Calculated properties

crystal & symmetry & system & theory & remark & result \\
\hline
CH3 adsorbed on Al-terminated D023-ZrAl3(110) & - & - & r2SCAN+rVV10//rev-vdW-DF2 & the same calculation in rev-vdW-DF2 missed its lab check on binding energies & adsorption Gibbs free energy ΔG_ads(T, p) at T = 200 °C and p = 10 Pa, harmonic approximation -0.88 eV; adsorption Gibbs free energy ΔG_ads(T, p) at T = 300 °C and p = 10 Pa, harmonic approximation -0.65 eV; adsorption Gibbs free energy ΔG_ads(T, p) at T = 400 °C and p = 10 Pa, harmonic approximation -0.44 eV \\
sapphire (aluminum oxide) & - & yttrium-zirconium pair (Y_Al–Zr_Al), charge 0, spin 1/2, about C3 symmetry & DD-PBE0 on HSE06 geometries & - & total net spin on aluminum atoms 0.02 electrons; total net spin on oxygen atoms 0.27 electrons; total net spin on yttrium atoms 0.09 electrons; total net spin on zirconium atoms 0.62 electrons \\
β-Si3N4(0001) with a mixed termination of 6.0 NH2 nm⁻² and 6.0 NH nm⁻² & - & etch step (*N)SnF3 + HF(g) → *NH + SnF4(g) (HF breaking the last Sn-N back bond; once the site has reacted with 2 HF; Sn in place of the reacting Si atom; the site also has a dative bond to *NH; the site also has a dative bond to *NH2), 1.50 nm² cell & HSE06-D3(BJ)//r2SCAN+rVV10 & r2SCAN+rVV10 missed its lab check on barriers & activation barrier relative to the adsorbed reactants 1.46 eV \\
initially bare rutile-phase SnO2(110) with O replaced by Br (2 Br per O) at an areal density of 2.3 O nm⁻² & - & 1.29 nm² cell & r2SCAN+rVV10 & sensitive to the slab's thickness & average Bader charge on added Br atoms coordinated to 2 Sn -0.46 e; mean Br-Sn bond length for added bromine bonded to 2 Sn 2.631 Å \\
TiN(100) (clean surface) & - & O atom (bonded to C and Si, and to Ti of the surface; O-C 1.42 Å, O-Si 1.71 Å, O-surface Ti 2.27 Å) of intact adsorbed Si(nPr)(OMe)3, coverage 0.56 per nm² & RPBE ΔSCF on r2SCAN+rVV10 geometries & its lab check passed, but had no case like this; the hole is probably overscreened in this small cell & O 1s binding energy (referenced to the Fermi level, calibrated to one measured line) 533.40 eV \\
dimerized Si0.5Ge0.5(100)-(2×1) with all dimer atoms singly capped by chlorine & - & etch step (*Si)SiCl3 → *SiCl + SiCl2(g) (SiCl2 leaving; once the site has reacted with 2 HCl), at the Si that starts bonded to Cl at 2.04, Cl at 2.04, Cl at 2.04 and Si at 2.38 Å, whose 2.04 Å bond breaks, whose 2.38 Å bond breaks, 1.22 nm² cell & r2SCAN+rVV10 & this method missed its lab check on barriers; includes the strain of a crowded layer; may include the relief of strain in an etched pit; one random arrangement of the alloy & reverse barrier from the adsorbed products 0.44 eV \\
AlH3(N(CH3)3) adsorbed on Al/Rh-terminated RhAl(110) precovered with 5.9 Cl per nm² & - & 1.01 nm² cell & r2SCAN+rVV10//rev-vdW-DF2 & the same calculation in rev-vdW-DF2 missed its lab check on clean surfaces; the layer rearranges into a higher form than its reference, and a lower one may exist & adsorbate binding energy (negative = attractive) -3.19 eV \\
nitrogen on the oxygen site near the Al2O3/Al0.25Ga0.75N(0001) interface & - & 0.7 Å into the amorphous Al2O3 from interface 1, the Ga face, (0001), of Al0.25Ga0.75N against Al2O3, at a site bonded to 2 Al + 1 Ga & TASK & one site in one model; shallow levels aren't counted & preferred charge state in the p-type limit (Fermi level at the Al0.25Ga0.75N VBM) 1 e; charge state with the lowest formation energy for E_F at the CBM of Al0.25Ga0.75N -1 e \\
V_O + N near the interface of amorphous HfO2 on single-layer MoS2 & - & 1.1 Å into the amorphous HfO2 from interface 1 & r2SCAN+rVV10 & one site in one model; the defect moves or rebonds away from this site; a lower structure may be missing; not checked against measurements & ΔE_pass vs. N2 molecules, Fermi level at the monolayer MoS2 midgap (exothermic < 0) 2.21 eV; passivation reaction energy (negative if exothermic) from NH3, releasing 3/2 H2 (Fermi level at mid-gap of monolayer MoS2) 3.20 eV \\
reaction Ni(CO)4* → Ni(CO)3* + CO* on Al/Ni-terminated NiAl(110) precovered with 5.3 CH3 per nm² & - & 0.94 nm² cell & harmonic transition-state theory on rev-vdW-DF2 & this method missed its lab check on clean surfaces' barriers; any barrier to entering the layer is left out; may be too fast, as any rise to the separated fragments isn't counted & base-10 logarithm of the reaction probability per incident gas molecule at 300 °C, if not blocked by the layer 0.0 \\
amorphous In-Ga-Zn-O (In:Ga:Zn = 1:4:1) & - & O atom (bonded to 1 In and 2 Ga; 3.49 Å from the defect) at an O vacancy (charge 0; the missing O was bonded to 3 Ga; nearest metals Ga at 1.5 Å, Ga at 1.6 Å, Ga at 2.6 Å, Ga at 3.5 Å and Zn at 3.5 Å) & LAK on r2SCAN geometries & such values missed their lab check; a learned potential made the glass & C_Q (e²qQ/h) of ¹⁷O 4.95 MHz \\
ordered inverse spinel zinc orthostannate & P4_122, no. 91 & interstitial copper (Cu_i) & G0W0 from r2SCAN + r2SCAN relaxation energies & a lower state may be missing; less sure for a partly filled d or f shell; an unsure finite-size correction; the carriers may be the host's own; a charge may not be stable; the host's gap may be too narrow; not converged with the cell's size; not checked against measurements & (3+/2+) thermodynamic transition level above the valence band edge 0.37 eV \\
a bilayer of GaSe-type GaInS2 (S-In-Ga-S from the bottom) on SnS2 in AbC BaaB stacking & - & sites lettered from the bottom, anions in capitals, strained to a common lattice & LDA & not checked against measurements & energy relative to AbC AccA stacking 11.28 meV per unit cell; interlayer distance between facing atomic planes 2.874 Å; dipole potential step (upper vacuum relative to lower vacuum) 391.7 mV; interlayer shear mode of rigid layers 16.7 cm^-1; layer-breathing mode (LBM) frequency for rigid layers 29.8 cm^-1 \\
amorphous In-Zn oxide (In:Zn = 1:1) & - & O atom (bonded to 2 In and 2 Zn; 2.57 Å from the defect) at interstitial H (charge -1; as H on metal; nearest metals In at 1.9 Å, In at 2.0 Å, In at 2.6 Å, In at 3.2 Å and In at 3.5 Å) & LAK on r2SCAN geometries & such values missed their lab check; a learned potential made the glass; usually not the lowest form at this charge & C_Q (e²qQ/h) of ¹⁷O 2.70 MHz \\
HfZrO4 & Pc & Mg on Hf's site next to W on Hf's site, polar orthorhombic phase, Hf and Zr in alternate (001) planes, charge -1, spin 1/2, about C1 symmetry, nucleus: W with 7 O at 1.92 to 2.27 Å, part of the defect and with the most spin & HSE06 & transition-metal guests' couplings missed their lab check; much of the isotropic part may be the PAW potential's error; the PAW potential made test molecules' isotropic parts too large; the orbital term is left out, and may be large; the isotropic part lacks core polarization; in a test radical the isotropic part was over 25% off the all-electron value & ¹⁸³W hyperfine tensor principal value of smallest magnitude -133 MHz; intermediate-magnitude principal value of A(¹⁸³W) -152 MHz; largest-magnitude principal value of the ¹⁸³W hyperfine tensor -250 MHz \\
bare wurtzite ZnO(10-10) & - & N atom (in C4H10N; bonded to 2 C, and to 2 Zn of the surface) of the adsorbed product of the step SiH2(NEt2)2 → SiH2(NEt2)* + NEt2*, coverage 0.75 per nm² & PBEsol ΔSCF on r2SCAN+rVV10 geometries & its lab check passed, but had no case like this; the product may have lower forms & N 1s binding energy (referenced to the vacuum level of the adsorbate-free surface, calibrated to one measured line) 403.35 eV \\
tungsten semicarbide (W2C) & P-31m, no. 162 & vacancy-mediated germanium diffusion, on W's site, paired with a vacancy of W, rich limits set by the pure elements or spontaneous vacancies, ignoring other compounds & r2SCAN & this method missed its lab check; diffusion in real samples may be far faster & diffusion activation energy at the equilibrium vacancy concentration under W-rich conditions 3.20 eV; diffusion activation energy at the equilibrium vacancy concentration under C-rich conditions 3.16 eV \\
monoclinic HfO2(-111) fluorinated to 18.3 F atoms/nm² & - & surface Hf atom (bonded to 4 F and 4 O; 2.2 Å below the adsorbate-free surface's top heavy atom) beside intact adsorbed ZnEt2, coverage 0.76 per nm² & r2SCAN ΔSCF on r2SCAN+rVV10 geometries & its lab check passed, but had no case like this; the surface is metastable, as it has a lower form; its calibration, in a metal, may not carry over; a bond of the surface opens; less sure, as electrons probably drifted into a level that the hole pulls down; less sure for a transition metal in a compound & Hf 4f7/2 binding energy (referenced to the vacuum level of the adsorbate-free surface, calibrated to one measured line) 24.77 eV \\
MgO & Fm-3m & F on O's site next to Ti on Mg's site, charge +1, spin 1, about C4v symmetry, nucleus: O with 6 Mg at 2.08 to 2.15 Å, 3.62 Å from the atom with the most spin, mean of 4 alike & HSE06 & - & ¹⁷O A_iso -0.11 MHz; anisotropic part b of the ¹⁷O hyperfine interaction (A∥ = a_iso + 2b) -0.26 MHz; ¹⁷O C_Q 0.35 MHz; asymmetry of the EFG tensor 0.72; spin-up minus spin-down electron count in the atom's Voronoi cell 0.001 electrons \\
a single Nb adatom on bare cubic TaN(100), distorted & - & unreacted with the surface & r2SCAN+rVV10 & this method missed its lab check; rests on an intact structure that is metastable against reacting with the surface; the slab's magnetism may be an artefact; a soft, vacancy-free slab, unlike the real crystal & energy gain on adsorption of an isolated atom, E(slab) + E(free atom) − E(adatom/slab) 4.11 eV \\
interstitial Na in the Si4O5N2/Si(001) interface region & - & 1.4 Å into the amorphous Si4O5N2 from interface 2, bonded to 6 O at charge +1 & HISS & one site in one model; shallow levels aren't counted & stable charge q for E_V ≤ E_F ≤ E_C of Si 1 e \\
scission by HF(aq) with H3PO4(aq) of the Si–N bond in the Si(OH)2F-NHSiH3 cluster model of SiN_x & - & 3 further explicit waters, etchant at 1 mol/L, its parts already together, associative path & r2SCAN-D4/SMD//B3LYP-D4 & this method missed its lab check; the change with temperature is unreliable; ωB97M-V's Si-N barriers are far below those from measured etch rates & log10 of the Eyring rate constant per bond (s⁻¹) at 80 °C and 1 M preassociated etchant 5.0; log10 of the Eyring rate constant per bond (s⁻¹) at 160 °C and 1 M preassociated etchant 4.3 \\
interstitial H in amorphous In2O3 (in cells of 150 atoms) & - & 150-atom sample no. 5, Fermi level at the conduction band minimum, against ½H2 & HSE06 & a learned potential made the glass; the activation energy is too high, to judge by measurements on In-Ga-Zn oxides & combined formation (lowest) and long-range migration energy, E_f + E_b, in the +1 charge state -0.28 eV \\
a free-standing (101) film of 7 cation layers cut from polar orthorhombic (Pca21) ZrO2 & - & polar axis c, bare & LDA on r2SCAN+rVV10 geometries & not checked against measurements; it may have no barrier to the lower form; only metastable & vacuum level offset ΔE_vac (positive polar face minus negative polar face) -1.67 eV \\